{"formula": "cubic perovskite SrHfO3", "case": "starting symmetry: Pmmm", "xc": "GGA-PBEsol", "energy relative to the Pm-3m structure [meV/atom]": 0.00}
{"formula": "LaSb", "sg": "F-43m", "xc": "HSE12", "remark": "doubtful: it includes the strain energy of another functional's geometry", "energy relative to the Pm-3m structure [meV/atom]": 228.6}